DFT results

* gallium(III) sulfide (I41md): r2SCAN meta-GGA (remark: signs depend on the cell's orientation) SHG coefficient d33 6.57 pm/V, SHG coefficient d31 -2.02 pm/V
* ZnMgSeS (R3m): r2SCAN meta-GGA (remark: signs depend on the cell's orientation) SHG coefficient d22 8.53 pm/V, SHG coefficient d33 -6.45 pm/V, SHG coefficient d31 3.64 pm/V
* Na2(H2SeO3)(SeO4)·H2O (Cmc21): r2SCAN meta-GGA (remark: signs depend on the cell's orientation) SHG coefficient d31 -0.95 pm/V, SHG coefficient d32 -0.90 pm/V, SHG coefficient d33 0.64 pm/V
* rubidium trisulfide (Cmc21): r2SCAN meta-GGA (remark: signs depend on the cell's orientation) SHG coefficient d33 -34.9 pm/V, SHG coefficient d31 -28.0 pm/V, SHG coefficient d32 -3.50 pm/V